Os5Ru4As6 (R3, no. 146)
functional: r²SCAN+SOC
remark: doubtful: it includes the strain energy of another functional's geometry
mixing energy relative to Ru3As2 and Os3As2 in the P-3m1 structure: -0.986 meV per atom